* monoclinic chromium tin oxide CrSn$_{2}$O$_{6}$ (P2$_{1}$/c, #14): r²SCAN+U+rVV10 (remark: the magnetic order is undecided) max. atomic moment 1.95 μB, saturation magnetization 0.23 T, modulus of the electron spin polarization P(E$_{F}$) 100 %, energy by which FM order is favored over the best competing order 0.0 meV per magnetic atom
* Sc3ZrN (P3m1): r²SCAN (remark: the magnetic order is undecided) max. atomic moment 0.38 μB, saturation magnetization 0.00 T, modulus of the electron spin polarization P(E$_{F}$) 0.00 %, energy by which FM order is favored over the best competing order -3 meV per magnetic atom
* tetragonal lanthanum scandium silicide La$_{2}$ScSi (I4/mmm, #139): r²SCAN (remark: the magnetic order is undecided) max. atomic moment 0.23 μB, saturation magnetization 0.06 T, modulus of the electron spin polarization P(E$_{F}$) 20 %, energy by which FM order is favored over the best competing order 2 meV per magnetic atom
* TiNb4Te2Se6 (P63/mmc): GGA-PBEsol (remark: the magnetic order is undecided) max. atomic moment 0.19 μB, saturation magnetization 0.00 T, modulus of the electron spin polarization P(E$_{F}$) 0.00 %, energy by which FM order is favored over the best competing order -2 meV per magnetic atom
* Na9Ni7Al12O36 (C2/m): r²SCAN (remark: the magnetic order is undecided) max. atomic moment 0.89 μB, saturation magnetization 0.02 T, energy by which FM order is favored over the best competing order 0.0 meV per magnetic atom
* monoclinic scandium tantalum nitride Sc$_{2}$Ta$_{2}$N (C2/m, #12): r²SCAN max. atomic moment 0.65 μB, saturation magnetization 0.00 T, modulus of the electron spin polarization P(E$_{F}$) 0.00 %, energy by which FM order is favored over the best competing order -11 meV per magnetic atom
* monoclinic AgNbSiS$_{4}$ (P2/m, #10): r²SCAN+rVV10 max. atomic moment 0.21 μB, saturation magnetization 0.00 T, modulus of the electron spin polarization P(E$_{F}$) 0.00 %, energy by which FM order is favored over the best competing order -13 meV per magnetic atom
* cubic Fe$_{3}$Pt intermetallic (Fm$\bar{3}$m, #225): r²SCAN max. atomic moment 3.15 μB, saturation magnetization 2.11 T, modulus of the electron spin polarization P(E$_{F}$) 54 %, energy by which FM order is favored over the best competing order 193 meV per magnetic atom [measured: Fe3Pt (Cu3Au (L1_2) type, ordered, Pm-3m): saturation moment per atom 2.2 μB (extrapolated to 0 K, magnetization); Fe3Pt (Cu3Au type, Pm-3m): ordered moment 2.7 μB (for Fe, 4.2 K, atomically ordered)]
* RuIrO5 (Pmn21): r²SCAN+rVV10 max. atomic moment 0.57 μB, saturation magnetization 0.00 T, modulus of the electron spin polarization P(E$_{F}$) 0.00 %, energy by which FM order is favored over the best competing order -27 meV per magnetic atom
* tetragonal Co$_{4}$Sn intermetallic (I4/m, #87): r²SCAN max. atomic moment 1.76 μB, saturation magnetization 1.22 T, modulus of the electron spin polarization P(E$_{F}$) 42 %, energy by which FM order is favored over the best competing order 43 meV per magnetic atom
* monoclinic PaNiAg$_{4}$ intermetallic (P2/m, #10): r²SCAN (remark: the magnetic order is undecided) max. atomic moment 0.43 μB, saturation magnetization 0.01 T, modulus of the electron spin polarization P(E$_{F}$) 4 %, energy by which FM order is favored over the best competing order 0.0 meV per magnetic atom
* orthorhombic YSc$_{5}$Fe$_{10}$Be$_{2}$ intermetallic (Imm2, #44): r²SCAN (remark: the magnetic order is undecided) max. atomic moment 2.49 μB, saturation magnetization 0.73 T, modulus of the electron spin polarization P(E$_{F}$) 36 %, energy by which FM order is favored over the best competing order 4 meV per magnetic atom
* LiO2 (Cccm): r²SCAN max. atomic moment 0.30 μB, saturation magnetization 0.00 T
* Nb5Co4Ge (C2/m): r²SCAN (remark: the magnetic order is undecided) max. atomic moment 1.94 μB, saturation magnetization 0.00 T, modulus of the electron spin polarization P(E$_{F}$) 0.00 %, energy by which FM order is favored over the best competing order -2 meV per magnetic atom
* CrIr2O7 (C2221): r²SCAN+rVV10 max. atomic moment 2.03 μB, saturation magnetization 0.30 T, modulus of the electron spin polarization P(E$_{F}$) 57 %, energy by which FM order is favored over the best competing order 7 meV per magnetic atom
* τ-MnAl (P4/mmm, #123): r²SCAN max. atomic moment 3.16 μB, saturation magnetization 0.00 T, modulus of the electron spin polarization P(E$_{F}$) 0.00 %, energy by which FM order is favored over the best competing order -47.6 meV per magnetic atom [measured: MnAl (L1_0, P4/mmm): saturation magnetisation 0.704 T (298 K); MnAl (τ, P4/mmm): ordered moment 1.94 μB (for Mn)]
* hexagonal MnPdGa intermetallic (P6$_{3}$/mmc, #194): r²SCAN max. atomic moment 4.02 μB, saturation magnetization 1.05 T, modulus of the electron spin polarization P(E$_{F}$) 1 %, energy by which FM order is favored over the best competing order 20 meV per magnetic atom
* Ni6TeO6F6 (R-3): r²SCAN max. atomic moment 1.66 μB, saturation magnetization 0.00 T, energy by which FM order is favored over the best competing order -22.6 meV per magnetic atom
* NiHfSe4 (P21/m): r²SCAN+rVV10 max. atomic moment 1.10 μB, saturation magnetization 0.00 T, modulus of the electron spin polarization P(E$_{F}$) 0.00 %, energy by which FM order is favored over the best competing order -66 meV per magnetic atom
* tetragonal Fe$_{2}$AlSn intermetallic (P4/mmm, #123): r²SCAN max. atomic moment 2.49 μB, saturation magnetization 0.00 T, modulus of the electron spin polarization P(E$_{F}$) 0.00 %, energy by which FM order is favored over the best competing order -95 meV per magnetic atom
* Au₂UTe₆ (I4/mmm): r²SCAN+rVV10 (remark: the magnetic order is undecided) max. atomic moment 2.54 μB, saturation magnetization 0.12 T, modulus of the electron spin polarization P(E$_{F}$) 25 %
* Lu8Cu4Mn3FeO20 (Pm): r²SCAN+U max. atomic moment 3.86 μB, saturation magnetization 0.00 T, energy by which FM order is favored over the best competing order -84 meV per magnetic atom
* orthorhombic Ba$_{5}$CuC$_{2}$O$_{2}$ (Cmcm, #63): r²SCAN (remark: the magnetic order is undecided) max. atomic moment 0.06 μB, saturation magnetization 0.04 T, modulus of the electron spin polarization P(E$_{F}$) 2 %
* monoclinic zinc iron oxide ZnFeO$_{2}$ (Cm, #8): r²SCAN+U max. atomic moment 3.28 μB, saturation magnetization 0.00 T, energy by which FM order is favored over the best competing order -71.5 meV per magnetic atom
* monoclinic samarium copper oxide Sm$_{2}$Cu$_{3}$O$_{6}$ (C2/m, #12): r²SCAN+U (remark: 4f moments left out) max. atomic moment 0.61 μB, saturation magnetization 0.00 T, energy by which FM order is favored over the best competing order -47 meV per magnetic atom
* monoclinic yttrium silicide Y$_{5}$Si$_{2}$ (C2/m, #12): r²SCAN (remark: the magnetic order is undecided) max. atomic moment 0.06 μB, saturation magnetization 0.02 T, modulus of the electron spin polarization P(E$_{F}$) 17 %, energy by which FM order is favored over the best competing order 2 meV per magnetic atom
* FePtTe₃ (Pc): r²SCAN max. atomic moment 3.14 μB, saturation magnetization 0.00 T, energy by which FM order is favored over the best competing order -179 meV per magnetic atom
* cubic lanthanum copper oxide LaCu$_{7}$O$_{12}$ (Im$\bar{3}$, #204): HSE max. atomic moment 1.04 μB, saturation magnetization 0.00 T
* hexagonal lutetium iron cobalt boride Lu$_{2}$Fe$_{3}$Co$_{4}$B$_{3}$ (P6/mmm, #191): r²SCAN (remark: the magnetic order is undecided) max. atomic moment 2.40 μB, saturation magnetization 0.72 T, modulus of the electron spin polarization P(E$_{F}$) 6 %, energy by which FM order is favored over the best competing order 2 meV per magnetic atom
* orthorhombic nickel iron chromium oxide NiFeCrO$_{4}$ (Imma, #74): r²SCAN max. atomic moment 3.58 μB, saturation magnetization 0.00 T, energy by which FM order is favored over the best competing order -205 meV per magnetic atom [measured: NiFeCrO4 (Fd-3m): saturation moment per atom 0.11 μB (per formula unit, saturation at 0 K, magnetization)]
* monoclinic Ho$_{2}$Mn$_{2}$Fe$_{2}$Si$_{2}$CN (C2/m, #12): r²SCAN (remark: 4f moments left out) max. atomic moment 2.65 μB, saturation magnetization 0.00 T, modulus of the electron spin polarization P(E$_{F}$) 0.00 %, energy by which FM order is favored over the best competing order -99 meV per magnetic atom
* tetragonal VCu$_{2}$Zn intermetallic (P4/mmm, #123): r²SCAN max. atomic moment 0.94 μB, saturation magnetization 0.00 T, modulus of the electron spin polarization P(E$_{F}$) 0.00 %, energy by which FM order is favored over the best competing order -13 meV per magnetic atom